Simulation summary

C16H40CuN14 (space group I4/m)
functional: r²SCAN+rVV10
B/G ratio: 4.74
v_l: 3.36 km/s
S-wave velocity V_S: 1.36 km/s
average sound speed v_avg: 1.54 km/s
T_D: 224 K
amorphous limit of the lattice thermal conductivity: 0.80 W m-1 K-1

Sr2SnS4 (space group Pnma)
functional: HSE
calculated smallest direct gap: 3.55 eV
calculated band gap including spin-orbit coupling: 3.53 eV
calculated E_g^dir (with SOC): 3.53 eV

FrCrVF6 (space group Imma)
functional: r²SCAN+U
spin polarization of the current: 100 %

silver manganese telluride (AgMnTe2) (space group P21/m)
functional: r²SCAN+rVV10
shortest Ag–Te distance: 2.76 Å
shortest Mn–Te distance: 2.78 Å

calcium magnesium copper germanide (CaMgCu2Ge2) (space group P-3m1)
functional: r²SCAN
Cu 3d orbital occupancy per atom: 9.7
band center ε_3d − E_F of occupied Cu states: -3.49 eV
Ge 4s orbital occupancy per atom: 1.7
band center ε_4s − E_F of occupied Ge states: -8.78 eV
Ge 4p orbital occupancy per atom: 3.9
band center ε_4p − E_F of occupied Ge states: -2.83 eV

cesium rubidium lead iodide (Cs2RbPb2I7) (space group I4/mmm)
functional: r²SCAN+rVV10
hull distance: 67 meV/atom
cohesive energy: 2.78 eV atom⁻¹
density: 4.53 g/cc
formation energy per atom including spin-orbit coupling: -1.168 eV atom⁻¹

Y-Mg-Ru compound YMg4Ru (space group Cmmm)
functional: r²SCAN
ruthenium electric field gradient (V_zz): 3.12 ×10²¹ V/m²
electric field gradient asymmetry η at the ruthenium nucleus: 0.92
Ru quadrupolar coupling magnitude: 34.7 MHz
highest zero-field quadrupole resonance frequency of the Ru nuclei: 9.30 MHz

Ag-Zn-Al compound AgZnAl2 (space group R-3m)
functional: r²SCAN
heat of formation: 0.00 eV atom⁻¹